Relaxed structures from a DFT study of Ti on Mg's site next to interstitial H in MgO (Fm-3m)

They can include metastable forms and reference structures, such as a clean host or a free molecule. Learned potentials proposed many of the starting structures, and made any amorphous part.

A periodic cell (HMg79O80Ti, charge +1), relaxed in HSE06:
161
Lattice="4.2019 8.4039 -8.4039 8.4039 8.4039 4.2019 8.4039 -8.4039 4.2019" pbc="T T T"
Mg 4.214 6.258 -6.257
O 6.293 6.306 -6.304
Mg 8.407 6.3 -6.298
Mg 6.349 8.418 -6.263
O 12.584 2.007 -4.18
O 8.389 2.113 -4.205
Mg 10.465 2.148 -4.216
O 2.098 4.192 -4.191
Mg 4.198 4.193 -4.191
O 6.294 4.205 -4.201
Mg 8.392 4.21 -4.202
O 10.51 4.202 -4.201
Mg 12.602 4.227 -4.198
O 4.2 6.311 -4.205
Mg 6.307 6.302 -4.193
O 8.403 6.303 -4.202
Mg 10.503 6.307 -4.201
O 12.604 6.305 -4.201
O 6.314 8.406 -4.189
Mg 8.412 8.406 -4.192
O 10.504 8.404 -4.203
O 8.409 10.507 -4.201
Mg 10.506 10.502 -4.202
O 10.514 12.612 -4.203
Mg 6.301 0.001 -2.102
O 8.409 0 -2.111
Mg 10.46 0.014 -2.056
O 12.715 0.11 -2.069
O 2.084 2.084 -2.083
Mg 4.198 2.098 -2.097
O 6.298 2.099 -2.1
Mg 8.394 2.107 -2.101
O 10.507 2.094 -2.104
Mg 12.62 2.148 -2.062
O 14.725 2.119 -2.101
O 4.195 4.198 -2.097
Mg 6.298 4.201 -2.1
O 8.402 4.203 -2.102
Mg 10.5 4.207 -2.098
O 12.606 4.202 -2.108
Mg 14.715 4.21 -2.098
O 6.301 6.302 -2.099
Mg 8.403 6.301 -2.103
O 10.504 6.303 -2.101
Mg 12.606 6.308 -2.101
O 14.706 6.303 -2.103
Mg 6.306 8.404 -2.098
O 8.406 8.403 -2.099
Mg 10.506 8.404 -2.102
O 12.601 8.405 -2.099
Mg 14.698 8.406 -2.107
Mg 8.404 10.504 -2.1
O 10.503 10.504 -2.098
Mg 12.603 10.501 -2.101
O 14.7 10.506 -2.101
Mg 10.497 12.591 -2.092
O 12.603 12.611 -2.109
Mg 14.71 12.599 -2.1
O 18.877 8.514 -0.11
Mg 6.305 -2.101 0.001
O 8.4 -2.102 0.008
Mg 10.496 -2.109 0.016
O 2.006 -0.022 0.022
Mg 4.225 -0.002 0.003
O 6.305 -0.001 -0.001
Mg 8.396 -0.001 0.007
O 10.514 0 -0.006
Mg 12.619 0.014 0.03
Mg 2.106 2.107 0.01
O 4.19 2.087 0.001
Mg 6.303 2.099 -0.001
O 8.404 2.095 -0.006
Mg 10.504 2.107 0.006
O 12.61 2.113 0.012
Mg 14.715 2.109 0.009
Mg 4.199 4.201 0
O 6.3 4.199 -0.002
Mg 8.403 4.191 -0.009
O 10.506 4.201 -0.005
Mg 12.609 4.211 0.008
O 14.71 4.208 0.001
Mg 16.802 4.196 0.001
Mg 6.296 6.296 -0.005
O 8.403 6.308 0
Mg 10.513 6.3 -0.007
O 12.609 6.306 -0.004
Mg 14.705 6.306 -0.002
O 16.814 6.314 -0.001
Mg 18.864 6.258 -0.015
Mg 8.402 8.4 -0.022
O 10.49 8.403 0.013
Mg 12.603 8.405 0
O 14.7 8.407 0.001
Mg 16.777 8.419 -0.015
Mg 10.502 10.501 0.005
O 12.598 10.502 0.005
Mg 14.697 10.509 0
Ti 20.929 8.324 0.08
H 20.04 7.435 0.969
O 4.199 -4.197 2.1
Mg 6.299 -4.194 2.094
O 8.402 -4.213 2.117
Mg 10.501 -4.206 2.106
O 6.301 -2.1 2.102
Mg 8.401 -2.099 2.104
O 10.503 -2.103 2.103
Mg 12.603 -2.103 2.105
O 4.201 0 2.095
Mg 6.306 0 2.104
O 8.404 0 2.099
Mg 10.503 0 2.103
O 12.607 0 2.104
Mg 4.209 2.109 2.104
O 6.302 2.1 2.099
Mg 8.404 2.095 2.096
O 10.506 2.098 2.098
Mg 12.608 2.106 2.105
O 14.71 2.101 2.105
O 4.207 4.207 2.1
Mg 6.303 4.195 2.092
O 8.406 4.189 2.088
Mg 10.512 4.195 2.093
O 12.61 4.205 2.103
Mg 14.707 4.203 2.102
O 16.804 4.196 2.103
O 6.305 6.305 2.107
Mg 8.417 6.264 2.054
O 10.522 6.304 2.083
Mg 12.613 6.302 2.093
O 14.707 6.307 2.1
Mg 16.795 6.296 2.109
O 18.88 6.273 2.131
Mg 10.51 8.395 2.096
O 12.594 8.404 2.116
O 8.382 8.382 2.196
O 8.512 6.271 4.092
O 10.49 -4.213 4.203
Mg 10.502 -2.098 4.201
O 12.603 -2.103 4.201
Mg 8.402 0.001 4.201
O 10.5 0 4.199
Mg 12.595 0.001 4.194
O 14.713 -0.002 4.204
O 8.403 2.099 4.2
Mg 10.506 2.096 4.199
O 12.607 2.099 4.2
Mg 14.704 2.109 4.196
O 16.807 2.086 4.215
Mg 8.417 4.172 4.187
O 10.514 4.191 4.199
Mg 12.613 4.195 4.2
O 14.708 4.207 4.2
Mg 16.806 4.2 4.205
Mg 10.55 6.264 4.189
O 12.604 6.311 4.203
Mg 12.598 -2.1 6.294
O 12.592 0.003 6.292
Mg 14.667 0.014 6.256
Mg 12.596 2.108 6.295
O 14.706 2.119 6.286
Mg 16.798 2.107 6.298

A periodic cell (HMg79O80Ti, net moment 1 μB), relaxed in HSE06:
161
Lattice="4.2019 8.4039 -8.4039 8.4039 8.4039 4.2019 8.4039 -8.4039 4.2019" pbc="T T T"
Mg 4.211 6.312 -6.301
O 6.306 6.302 -6.306
Mg 6.309 8.402 -6.308
O 8.489 10.418 -4.29
O 8.402 2.101 -4.202
Mg 10.504 2.1 -4.203
O 2.134 4.206 -4.17
Mg 4.21 4.205 -4.192
O 6.306 4.203 -4.201
Mg 8.402 4.203 -4.204
O 10.497 4.201 -4.21
O 4.211 6.306 -4.198
Mg 6.305 6.305 -4.201
O 8.403 6.3 -4.205
Mg 10.506 6.301 -4.205
O 6.306 8.406 -4.2
Mg 8.417 8.389 -4.215
O 10.522 8.385 -4.206
Mg 10.519 10.493 -4.214
O 12.606 10.508 -4.2
O 10.506 12.606 -4.197
Mg 12.605 12.608 -4.201
Mg 6.306 0.006 -2.102
O 8.405 0.003 -2.101
Mg 10.518 0.008 -2.1
O 12.617 0.008 -2.102
O 2.103 2.098 -2.097
Mg 4.204 2.101 -2.099
O 6.305 2.101 -2.101
Mg 8.405 2.102 -2.103
O 10.503 2.102 -2.104
Mg 12.606 2.105 -2.104
O 14.709 2.104 -2.102
O 4.211 4.201 -2.091
Mg 6.305 4.203 -2.098
O 8.402 4.203 -2.103
Mg 10.495 4.204 -2.112
O 12.577 4.205 -2.128
Mg 14.69 4.215 -2.122
O 16.804 4.2 -2.095
O 6.303 6.301 -2.097
Mg 8.401 6.306 -2.101
O 10.496 6.306 -2.104
Mg 12.596 6.309 -2.107
O 14.7 6.324 -2.121
Mg 16.805 6.301 -2.098
O 8.397 8.41 -2.101
Mg 10.502 8.406 -2.104
O 12.601 8.41 -2.101
Mg 14.702 8.41 -2.106
O 16.804 8.402 -2.093
Mg 8.418 10.502 -2.104
O 10.504 10.51 -2.099
Mg 12.603 10.507 -2.098
O 14.699 10.507 -2.093
Mg 16.798 10.503 -2.095
Mg 10.535 12.625 -2.081
O 12.613 12.609 -2.098
Mg 14.707 12.607 -2.101
O 14.565 4.316 -0.102
Mg 6.312 -2.095 0.005
O 8.41 -2.071 0.03
Mg 10.515 -2.094 0.008
Mg 0.003 0 0
O 2.104 -0.002 -0.004
Mg 4.204 -0.007 -0.007
O 6.306 -0.005 -0.011
Mg 8.409 0.006 0.007
O 10.509 0.007 0.002
Mg 12.608 0.002 0.003
Mg 2.102 2.099 0
O 4.205 2.098 -0.003
Mg 6.309 2.101 -0.004
O 8.408 2.102 -0.006
Mg 10.504 2.1 -0.004
O 12.606 2.102 -0.002
Mg 14.72 2.083 -0.02
Mg 4.205 4.201 0.005
O 6.305 4.202 0.002
Mg 8.402 4.203 -0.001
O 10.496 4.204 -0.003
Mg 12.563 4.218 -0.029
Mg 16.823 4.198 -0.003
Mg 6.301 6.298 0.009
O 8.402 6.303 0.001
Mg 10.495 6.313 -0.003
O 12.577 6.331 -0.002
Mg 14.689 6.332 -0.03
O 16.805 6.298 0.004
Mg 18.913 6.303 0.006
Mg 8.399 8.405 0.002
O 10.496 8.412 0.001
Mg 12.595 8.41 -0.001
O 14.704 8.404 0.004
Mg 16.809 8.403 0
O 18.909 8.406 0
Mg 10.506 10.51 0.004
O 12.607 10.504 0.004
Mg 14.704 10.506 0.002
H 15.736 3.198 1.097
Ti 14.786 4.124 2.023
Mg 6.303 -4.204 2.105
O 8.402 -4.204 2.104
Mg 10.515 -4.202 2.11
Mg 4.203 -2.106 2.092
O 6.303 -2.111 2.093
Mg 8.406 -2.094 2.106
O 10.504 -2.104 2.108
Mg 12.603 -2.105 2.106
O 4.206 -0.022 2.077
Mg 6.306 -0.002 2.097
O 8.405 0.005 2.105
Mg 10.499 -0.006 2.104
O 12.581 -0.025 2.107
Mg 14.69 -0.021 2.116
Mg 4.217 2.088 2.085
O 6.323 2.098 2.08
Mg 8.405 2.101 2.098
O 10.498 2.102 2.101
Mg 12.564 2.074 2.117
Mg 6.305 4.198 2.103
O 8.404 4.203 2.101
Mg 10.495 4.202 2.099
O 12.61 4.19 2.088
O 6.303 6.296 2.109
Mg 8.403 6.303 2.103
O 10.504 6.3 2.1
Mg 12.602 6.297 2.091
O 14.721 6.267 2.097
Mg 16.845 6.335 2.118
O 18.943 6.334 2.106
O 8.404 8.403 2.103
Mg 10.504 8.403 2.101
O 12.612 8.398 2.101
O 14.567 2 2.217
O 16.94 4.34 2.24
O 8.404 -6.304 4.198
Mg 8.398 -4.202 4.197
O 10.504 -4.203 4.201
O 8.402 -2.103 4.198
Mg 10.503 -2.097 4.201
O 12.605 -2.106 4.208
Mg 8.404 -0.001 4.202
O 10.499 0.003 4.203
Mg 12.598 -0.006 4.21
O 14.702 -0.022 4.227
Mg 10.496 2.101 4.21
O 12.578 2.1 4.23
Mg 14.689 2.071 4.233
O 16.803 2.104 4.2
O 10.504 4.203 4.198
Mg 12.602 4.193 4.195
O 14.721 4.199 4.166
Mg 16.844 4.218 4.235
O 8.408 6.304 4.201
Mg 10.506 6.301 4.199
O 12.613 6.29 4.188
Mg 14.705 -0.01 6.311
O 14.704 2.103 6.304
Mg 16.81 2.098 6.304
O 12.61 4.202 6.296

A periodic cell (HMg79O80Ti, charge -1, net moment 2 μB), relaxed in HSE06:
161
Lattice="4.2019 8.4039 -8.4039 8.4039 8.4039 4.2019 8.4039 -8.4039 4.2019" pbc="T T T"
Mg 4.188 6.289 -6.288
O 6.3 6.297 -6.3
Mg 6.289 8.426 -6.323
O 8.407 8.404 -6.3
Mg 8.423 10.522 -6.284
O 8.394 2.104 -4.207
Mg 10.468 2.119 -4.221
Mg 4.198 4.196 -4.19
O 6.301 4.2 -4.2
Mg 8.393 4.215 -4.205
O 10.459 4.243 -4.207
O 4.197 6.27 -4.167
Mg 6.293 6.309 -4.205
O 8.391 6.313 -4.201
Mg 10.491 6.31 -4.204
O 12.597 6.314 -4.201
O 6.3 8.403 -4.193
Mg 8.395 8.412 -4.204
O 10.504 8.404 -4.197
Mg 12.601 8.403 -4.2
O 8.445 10.508 -4.158
Mg 10.51 10.507 -4.192
O 12.607 10.505 -4.198
O 10.513 12.608 -4.197
H 13.662 1.056 -3.158
O 2.101 2.098 -2.151
O 8.401 0.002 -2.102
Mg 10.49 -0.014 -2.088
Mg 4.197 2.09 -2.091
O 6.311 2.103 -2.104
Mg 8.404 2.103 -2.101
O 10.496 2.1 -2.102
Mg 12.625 2.088 -2.124
O 4.2 4.192 -2.089
Mg 6.3 4.2 -2.097
O 8.398 4.203 -2.101
Mg 10.506 4.196 -2.112
O 12.603 4.206 -2.102
Mg 14.724 4.221 -2.084
O 6.301 6.3 -2.097
Mg 8.4 6.303 -2.102
O 10.502 6.304 -2.102
Mg 12.606 6.299 -2.103
O 14.71 6.314 -2.097
Mg 6.301 8.4 -2.102
O 8.403 8.401 -2.096
Mg 10.504 8.401 -2.1
O 12.608 8.404 -2.102
Mg 14.709 8.403 -2.101
Mg 8.411 10.504 -2.093
O 10.516 10.503 -2.091
Mg 12.609 10.506 -2.098
O 14.706 10.505 -2.104
Mg 10.501 12.604 -2.097
O 12.606 12.601 -2.098
Mg 14.704 12.609 -2.1
O 16.796 12.606 -2.105
O 12.477 -0.127 -1.972
O 14.853 2.247 -1.91
O 2.247 -0.191 -0.148
Mg 6.306 -2.106 0
O 8.399 -2.096 -0.002
Mg 10.502 -2.104 0.005
Mg 0.022 0.022 0.011
Mg 4.22 -0.017 -0.016
O 6.312 -0.003 0.001
Mg 8.399 -0.001 0.005
O 10.471 -0.003 0.031
Mg 12.59 -0.015 0.015
O 4.255 2.099 0.004
Mg 6.308 2.102 0.002
O 8.4 2.102 0.001
Mg 10.507 2.094 -0.009
O 12.601 2.099 0.004
Mg 14.723 2.118 0.035
Mg 4.196 4.194 0.012
O 6.31 4.207 0
Mg 8.405 4.203 -0.003
O 10.503 4.191 -0.012
Mg 12.613 4.196 -0.007
O 14.712 4.241 0.04
Mg 16.812 4.205 0.005
Mg 6.305 6.303 0.002
O 8.403 6.301 -0.005
Mg 10.507 6.291 -0.009
O 12.609 6.302 -0.009
Mg 14.711 6.308 0.006
O 16.813 6.31 0.001
Mg 18.916 6.31 0.005
Mg 8.405 8.402 0.001
O 10.509 8.396 -0.011
Mg 12.614 8.402 -0.005
O 14.717 8.406 -0.009
Mg 16.812 8.404 -0.003
O 18.903 8.403 -0.002
Mg 10.508 10.503 -0.002
O 12.614 10.504 -0.004
Mg 14.707 10.506 0.001
O 10.504 12.603 0
Ti 2.031 2.031 0.07
Mg 6.296 -4.199 2.098
O 8.398 -4.168 2.068
Mg 10.494 -4.21 2.111
Mg 4.194 -2.095 2.093
O 6.298 -2.094 2.1
Mg 8.399 -2.096 2.097
O 10.501 -2.097 2.105
Mg 12.601 -2.111 2.109
Mg 6.297 0.002 2.103
O 8.395 0.003 2.11
Mg 10.496 -0.002 2.104
O 12.601 -0.002 2.106
O 6.313 2.104 2.111
Mg 8.402 2.102 2.102
O 10.499 2.1 2.101
Mg 12.601 2.099 2.095
O 14.705 2.099 2.107
O 4.239 4.238 2.106
Mg 6.31 4.212 2.103
O 8.404 4.199 2.1
Mg 10.506 4.194 2.086
O 12.606 4.193 2.096
Mg 14.708 4.21 2.105
O 16.807 4.199 2.108
O 6.313 6.312 2.1
Mg 8.413 6.308 2.103
O 10.509 6.259 2.057
Mg 12.608 6.299 2.096
O 14.713 6.309 2.104
Mg 16.806 6.299 2.102
O 18.879 6.274 2.106
O 8.404 8.403 2.093
Mg 10.522 8.386 2.081
O 12.642 8.4 2.065
Mg 14.713 8.405 2.096
O 8.212 -6.157 4.055
Mg 8.385 -4.183 4.186
O 10.503 -4.151 4.206
Mg 10.503 -2.097 4.204
O 12.61 -2.094 4.202
O 10.501 0.001 4.203
Mg 12.607 -0.001 4.2
O 14.706 -0.002 4.196
Mg 10.502 2.101 4.198
O 12.594 2.098 4.19
Mg 14.7 2.1 4.195
O 16.803 2.099 4.193
Mg 8.403 4.205 4.202
O 10.503 4.192 4.198
Mg 12.612 4.196 4.197
O 14.709 4.197 4.195
Mg 16.808 4.206 4.2
O 8.403 6.297 4.201
Mg 10.521 6.268 4.183
O 12.643 6.261 4.196
Mg 12.616 -2.095 6.304
O 12.604 0.001 6.298
Mg 14.713 0.008 6.305
Mg 12.598 2.103 6.291
O 14.663 2.104 6.26
Mg 16.791 2.117 6.284

A periodic cell (HMg79O80Ti, charge +1), relaxed in DD-r2SCAN (33.3% exact exchange):
161
Lattice="4.1658 8.3316 -8.3316 8.3316 8.3316 4.1658 8.3316 -8.3316 4.1658" pbc="T T T"
Mg 4.179 6.203 -6.202
Mg 8.336 6.245 -6.243
O 6.24 6.251 -6.25
Mg 6.295 8.345 -6.207
O 8.316 2.095 -4.168
Mg 10.373 2.13 -4.179
O 2.081 4.157 -4.156
Mg 4.162 4.156 -4.155
O 6.24 4.169 -4.165
Mg 8.32 4.173 -4.165
O 10.419 4.166 -4.165
Mg 12.494 4.188 -4.162
Mg 6.253 6.248 -4.156
O 8.331 6.249 -4.165
O 4.165 6.256 -4.168
Mg 10.414 6.253 -4.164
O 12.496 6.25 -4.165
O 6.26 8.334 -4.152
Mg 8.341 8.333 -4.155
O 10.414 8.331 -4.166
O 8.337 10.416 -4.164
Mg 10.416 10.411 -4.165
O 10.424 12.502 -4.167
O 12.476 1.995 -4.143
Mg 6.246 0.001 -2.083
O 8.336 0 -2.092
O 2.067 2.066 -2.065
Mg 4.163 2.08 -2.079
O 6.243 2.081 -2.081
Mg 8.322 2.088 -2.083
O 10.417 2.076 -2.086
O 14.597 2.1 -2.082
O 4.159 4.161 -2.078
Mg 6.244 4.164 -2.082
O 8.33 4.166 -2.084
Mg 10.41 4.171 -2.079
O 12.498 4.166 -2.088
Mg 14.588 4.173 -2.079
O 6.247 6.247 -2.08
Mg 8.332 6.247 -2.084
O 10.414 6.249 -2.082
O 14.58 6.249 -2.084
Mg 12.498 6.253 -2.083
Mg 6.252 8.332 -2.079
O 8.334 8.33 -2.08
Mg 10.416 8.331 -2.083
O 12.493 8.332 -2.08
Mg 14.572 8.333 -2.088
Mg 8.332 10.413 -2.081
O 10.414 10.413 -2.079
Mg 12.495 10.41 -2.082
O 14.574 10.415 -2.083
Mg 10.408 12.483 -2.075
O 12.496 12.501 -2.089
Mg 14.584 12.49 -2.082
Mg 10.37 0.014 -2.038
O 12.603 0.106 -2.046
Mg 12.511 2.13 -2.042
O 18.71 8.438 -0.106
Mg 6.251 -2.083 0.002
O 8.329 -2.084 0.007
Mg 10.407 -2.091 0.015
O 1.995 -0.022 0.023
Mg 4.187 -0.003 0.004
O 6.25 -0.001 -0.001
Mg 8.324 -0.001 0.008
O 10.424 0 -0.005
Mg 12.511 0.014 0.03
Mg 2.09 2.09 0.01
O 4.155 2.069 0.002
Mg 6.249 2.081 0
O 8.332 2.077 -0.005
Mg 10.414 2.088 0.007
O 12.502 2.094 0.013
Mg 14.589 2.091 0.01
Mg 4.164 4.164 0
O 6.246 4.162 -0.001
Mg 8.331 4.155 -0.009
O 10.416 4.165 -0.004
Mg 12.501 4.174 0.009
O 14.583 4.171 0.001
Mg 16.658 4.159 0.001
Mg 6.243 6.242 -0.005
Mg 10.423 6.245 -0.007
Mg 18.702 6.204 -0.015
O 8.331 6.252 0
O 12.501 6.251 -0.003
Mg 14.579 6.251 -0.002
O 16.669 6.258 -0.001
Mg 8.33 8.328 -0.019
O 10.401 8.33 0.013
Mg 12.495 8.332 0
O 14.574 8.334 0.001
Mg 16.632 8.346 -0.014
Mg 10.412 10.41 0.005
O 12.49 10.412 0.005
Mg 14.571 10.418 0
Ti 20.75 8.253 0.079
H 19.875 7.378 0.954
Mg 8.345 6.208 2.036
O 4.163 -4.162 2.083
Mg 6.245 -4.158 2.076
O 8.33 -4.177 2.098
Mg 10.412 -4.169 2.088
O 6.248 -2.083 2.084
Mg 8.329 -2.081 2.086
O 10.413 -2.086 2.085
Mg 12.495 -2.085 2.087
O 4.166 0 2.078
Mg 6.252 -0.001 2.086
O 8.332 -0.001 2.081
Mg 10.412 0 2.086
O 12.499 -0.001 2.087
Mg 4.173 2.09 2.087
O 6.248 2.081 2.082
Mg 8.332 2.076 2.078
O 10.416 2.08 2.081
Mg 12.5 2.087 2.088
O 14.584 2.083 2.087
O 4.171 4.17 2.083
Mg 6.249 4.157 2.075
O 8.334 4.152 2.07
Mg 10.422 4.158 2.076
O 12.501 4.169 2.085
Mg 14.582 4.167 2.084
O 16.661 4.161 2.085
O 10.431 6.249 2.067
Mg 12.505 6.247 2.076
Mg 16.651 6.242 2.09
O 18.722 6.224 2.108
O 6.252 6.251 2.089
O 14.581 6.252 2.082
Mg 10.422 8.322 2.077
O 12.486 8.331 2.097
O 8.31 8.31 2.171
O 8.437 6.213 4.06
O 10.401 -4.177 4.168
Mg 10.412 -2.081 4.165
O 12.495 -2.085 4.165
Mg 8.33 0 4.165
O 10.41 -0.001 4.163
Mg 12.487 0 4.158
O 14.586 -0.002 4.168
O 8.331 2.08 4.164
Mg 10.416 2.077 4.163
O 12.499 2.081 4.164
Mg 14.578 2.09 4.16
O 16.663 2.069 4.179
Mg 8.345 4.135 4.152
O 10.425 4.153 4.163
Mg 12.505 4.158 4.164
O 14.583 4.17 4.164
Mg 16.662 4.164 4.169
Mg 10.461 6.208 4.153
O 12.497 6.256 4.167
Mg 12.49 -2.083 6.24
O 12.483 0.002 6.238
Mg 14.54 0.013 6.202
Mg 12.488 2.089 6.241
O 14.58 2.1 6.233
Mg 16.654 2.09 6.243

A periodic cell (HMg79O80Ti, net moment 1 μB), relaxed in DD-r2SCAN (33.3% exact exchange):
161
Lattice="4.1658 8.3316 -8.3316 8.3316 8.3316 4.1658 8.3316 -8.3316 4.1658" pbc="T T T"
O 6.252 6.247 -6.251
Mg 6.254 8.33 -6.253
Mg 4.175 6.258 -6.246
O 8.417 10.327 -4.254
O 8.329 2.082 -4.166
Mg 10.413 2.082 -4.167
Mg 4.174 4.168 -4.156
O 6.251 4.166 -4.165
Mg 8.329 4.166 -4.168
O 10.406 4.164 -4.174
Mg 6.25 6.25 -4.165
O 8.331 6.245 -4.169
Mg 10.415 6.246 -4.169
O 4.175 6.251 -4.162
O 6.251 8.332 -4.164
Mg 8.345 8.316 -4.179
O 10.431 8.312 -4.17
Mg 10.429 10.402 -4.178
O 12.498 10.417 -4.164
O 10.416 12.496 -4.161
Mg 12.497 12.499 -4.165
O 2.115 4.169 -4.135
Mg 6.251 0.005 -2.084
O 8.333 0.004 -2.083
Mg 10.427 0.008 -2.082
O 12.508 0.008 -2.084
O 2.084 2.08 -2.08
Mg 4.167 2.082 -2.081
O 6.25 2.082 -2.084
Mg 8.332 2.084 -2.085
O 10.413 2.084 -2.086
Mg 12.498 2.087 -2.085
O 14.583 2.085 -2.085
O 4.174 4.164 -2.074
Mg 6.25 4.166 -2.08
O 8.329 4.166 -2.085
Mg 10.404 4.168 -2.094
O 12.468 4.169 -2.11
Mg 14.563 4.18 -2.106
O 16.659 4.164 -2.078
O 6.248 6.245 -2.079
Mg 16.659 6.246 -2.08
Mg 8.328 6.251 -2.083
O 10.405 6.251 -2.086
Mg 12.487 6.255 -2.09
O 14.574 6.271 -2.104
O 8.325 8.336 -2.083
Mg 10.411 8.333 -2.086
O 12.492 8.337 -2.083
Mg 14.575 8.338 -2.088
O 16.659 8.329 -2.075
Mg 8.344 10.411 -2.089
O 10.413 10.419 -2.082
Mg 12.494 10.416 -2.08
O 14.572 10.416 -2.075
Mg 16.653 10.412 -2.076
Mg 10.445 12.516 -2.063
O 12.504 12.501 -2.08
Mg 14.579 12.498 -2.083
O 14.441 4.281 -0.106
Mg 6.257 -2.076 0.006
O 8.337 -2.054 0.029
Mg 10.424 -2.076 0.008
Mg 0.002 0 0
O 2.085 -0.003 -0.004
Mg 4.167 -0.007 -0.006
O 6.251 -0.005 -0.01
Mg 8.336 0.007 0.007
O 10.418 0.007 0.002
Mg 12.499 0.001 0.003
Mg 2.084 2.08 0
O 4.168 2.08 -0.003
Mg 6.254 2.082 -0.004
O 8.335 2.084 -0.005
Mg 10.414 2.082 -0.004
O 12.498 2.084 -0.001
Mg 14.595 2.065 -0.02
Mg 4.168 4.164 0.004
O 6.25 4.165 0.002
Mg 8.329 4.166 -0.001
O 10.405 4.168 -0.004
Mg 12.454 4.182 -0.031
Mg 16.677 4.159 -0.003
Mg 6.246 6.243 0.009
O 8.329 6.248 0.001
O 16.659 6.244 0.004
Mg 18.749 6.248 0.006
Mg 10.404 6.259 -0.003
O 12.468 6.276 -0.003
Mg 14.562 6.28 -0.032
Mg 8.326 8.333 0.001
O 10.405 8.339 0.001
Mg 12.486 8.338 -0.002
O 14.577 8.333 0.003
Mg 16.664 8.331 0
O 18.746 8.333 0
Mg 10.414 10.419 0.003
O 12.498 10.414 0.004
Mg 14.577 10.415 0.002
H 15.597 3.169 1.086
Ti 14.659 4.089 2.005
Mg 6.248 -4.168 2.086
O 8.33 -4.167 2.086
Mg 10.424 -4.166 2.093
Mg 4.166 -2.088 2.075
O 6.249 -2.092 2.076
Mg 8.334 -2.076 2.089
O 10.413 -2.086 2.09
Mg 12.494 -2.088 2.088
O 4.17 -0.022 2.059
Mg 6.251 -0.002 2.079
O 8.332 0.005 2.086
Mg 10.408 -0.007 2.085
O 12.472 -0.025 2.089
Mg 14.563 -0.023 2.098
Mg 4.18 2.07 2.066
O 6.268 2.08 2.062
Mg 8.333 2.083 2.08
O 10.406 2.084 2.083
Mg 12.455 2.053 2.099
Mg 6.25 4.162 2.085
O 8.332 4.167 2.083
Mg 10.405 4.166 2.081
O 12.499 4.154 2.07
O 6.248 6.242 2.092
Mg 8.33 6.248 2.084
O 10.413 6.246 2.082
Mg 12.492 6.245 2.073
O 14.594 6.217 2.079
Mg 16.701 6.283 2.1
O 18.779 6.279 2.088
O 8.331 8.331 2.085
Mg 10.413 8.331 2.082
O 12.502 8.326 2.082
O 14.442 1.978 2.2
O 16.794 4.301 2.22
O 14.593 4.162 4.135
O 8.331 -6.251 4.162
Mg 8.325 -4.166 4.161
O 10.413 -4.167 4.164
O 8.329 -2.085 4.161
Mg 10.412 -2.079 4.164
O 12.496 -2.089 4.172
Mg 8.331 -0.002 4.166
O 10.408 0.003 4.166
Mg 12.489 -0.007 4.173
O 14.575 -0.024 4.191
Mg 10.405 2.083 4.174
O 12.469 2.081 4.193
Mg 14.562 2.051 4.198
O 16.658 2.086 4.164
O 10.413 4.166 4.162
Mg 12.492 4.157 4.161
Mg 16.7 4.182 4.201
O 8.335 6.249 4.165
Mg 10.415 6.247 4.163
O 12.503 6.237 4.153
Mg 16.665 2.079 6.25
O 12.5 4.165 6.242
Mg 14.578 -0.011 6.257
O 14.577 2.083 6.251
